Calculated properties

According to DFT-HSE06, the (10-4) surface of CaFeF5 (space group P21/c) (half a plane of F termination above half a plane of CaFeF, half a plane of F and 2 F, from the bulk band edges) has an ionization potential of 9.06 eV.
According to DFT-r2SCAN, the (101) surface of CuZn2InSe4 (space group I-42m) (half a plane of Cu termination above Se, from the bulk band edges) has an ionization potential of 5.33 eV.
According to DFT-HSE06, the (100) surface of BaLaCuS3 (space group Pnma) (ending in half a plane of Cu over S, Ba, S, S, La, La, S, S, Ba, S and 2 Cu, from the bulk band edges) has an ionization potential of 4.85 eV.
At the DFT-HSE06 level, the (011) surface of Ta2VF12 (space group P-1) (ending in F over F and F, from the bulk band edges) shows an ionization potential of 6.85 eV.
At the DFT-r2SCAN level, the (101) surface of Hf3Ni4Sb4 (space group I-42m) (ending in half a plane of Sb over Ni, from the bulk band edges) shows an ionization potential of 4.64 eV.
According to DFT-HSE06, the (001) surface of Ca2Nb2O7 (space group P21) (CaO termination above O, from the bulk band edges) has an ionization potential of 7.33 eV.
According to DFT-r2SCAN, the (100) surface of Hf3Sn2S8 (space group C2/m) (ending in Sn over 4 S, from the bulk band edges) has an ionization potential of 4.67 eV.
According to DFT-r2SCAN, the (001) surface of Sr3Al2P4 (space group C2/c) (half a plane of Sr termination above AlP, from the bulk band edges) has an ionization potential of 3.67 eV.
According to DFT-r2SCAN, the (010) surface of LiGe2N3 (space group Cmc21) (LiGe2N2 termination above N, from the bulk band edges) has an ionization potential of 6.23 eV.
According to r2SCAN+rVV10, the (100) surface of ordered SnSe1.5S0.5 (space group P-1) (3 Se termination above S, from the bulk band edges) has an ionization potential of 6.38 eV.
At the DFT-HSE06 level, the (10-17) surface of SrCaSeS (space group R3m) (half a plane of Se termination above Sr, from the bulk band edges) shows an ionization potential of 5.65 eV.
According to DFT-HSE06, the (100) surface of Mg2OSe (space group Pmmn) (Mg2OSe termination above Mg2OSe, from the bulk band edges) has an ionization potential of 5.52 eV.
According to DFT-HSE06, the (111) surface of Cu2MoO4 (space group Fddd) (half a plane of Cu termination above CuO3, from the bulk band edges) has an ionization potential of 6.00 eV.
According to DFT-r2SCAN, the (100) surface of K2Na(NH2)3 (space group P42/m) (Na termination above 2 H (out of NaNH2), 2 H, 3 N, 2 H and 4 K, from the bulk band edges) has an ionization potential of 4.23 eV.
According to DFT-r2SCAN, the (010) surface of Gd2IrO6 (space group P212121) (ending in Gd over O, from the bulk band edges) has an ionization potential of 4.38 eV.
According to DFT-HSE06, the (001) surface of LiCrP2O7 (space group P21) (O termination above PO and O, from the bulk band edges) has an ionization potential of 10.40 eV.
At the DFT-r2SCAN level, the (111) surface of Ag2O3 (space group Fdd2) (ending in O over Ag, from the bulk band edges) shows an ionization potential of 6.72 eV.
According to DFT-HSE06, the (001) surface of CaHI (space group P4/nmm) (ending in I over Ca, from the bulk band edges) has an ionization potential of 6.78 eV.
At the DFT-HSE06 level, the (110) surface of MgP2O6 (space group C2/c) (O termination above MgO, from the bulk band edges) shows an ionization potential of 8.74 eV.
According to DFT-r2SCAN, the (010) surface of K2PbO2 (space group P-1) (Pb termination above K, from the bulk band edges) has an ionization potential of 3.64 eV.
At the DFT-r2SCAN level, the (100) surface of NiCr2S4 (space group C2/m) (half a plane of Ni termination above S, from the bulk band edges) shows an ionization potential of 5.77 eV.
According to r2SCAN+rVV10, the (110) surface of Hg2BeTe3 (space group Cmc21) (Te termination above HgBeTe, from the bulk band edges) has an ionization potential of 5.10 eV.
According to DFT-HSE06, the (01-12) surface of Ba3CaBi2O9 (space group P-3m1) (half a plane of O termination above BaBi, from the bulk band edges) has an ionization potential of 6.32 eV.
According to DFT-HSE06, the (010) surface of BaBi2O6 (space group Fddd) (BaBi2O6 termination above BaBi2O6, from the bulk band edges) has an ionization potential of 7.49 eV.
At the DFT-HSE06 level, the (110) surface of 3C-AlN (AlN termination above AlN, from the bulk band edges) shows an ionization potential of 6.88 eV. Experimentally, AlN (P63mc) has an ionisation energy of 9.5 eV (air-exposed epitaxial film, unchanged after sputter and anneal, synchrotron ARUPS).
According to DFT-HSE06, the (10-10) surface of Zn2Mo3O8 (space group P63mc) (half a plane of O termination above O, from the bulk band edges) has an ionization potential of 6.35 eV. In the lab, Zn2Mo3O8 (P63mc) shows an ionisation energy of 6.3 eV (film).
At the DFT-r2SCAN level, the (101) surface of Ca4As2S (space group I-42d) (half a plane of As termination above CaS, from the bulk band edges) shows an ionization potential of 4.05 eV.
According to DFT-r2SCAN, the (111) surface of Ag2CdSiTeS3 (space group Cm) (S termination above Si, from the bulk band edges) has an ionization potential of 5.42 eV.
At the DFT-HSE06 level, the (10-14) surface of rhombohedral LaFeO3 (O termination above LaFeO, from the bulk band edges) shows an ionization potential of 6.53 eV.
At the DFT-HSE06 level, the (010) surface of ordered Ba0.2Sr0.8O (space group C2/m) (BaSr4O5 termination above BaSr4O5, from the bulk band edges) shows an ionization potential of 4.32 eV.
At the DFT-HSE06 level, the (100) surface of Na3SbO3 (space group I-43m) (ending in Na over 2 Na, from the bulk band edges) shows an ionization potential of 4.67 eV.
At the DFT-HSE06 level, the (118) surface of Bi3O2S3 (space group I4/mmm) (S termination above Bi, Bi and O2S2, from the bulk band edges) shows an ionization potential of 4.81 eV.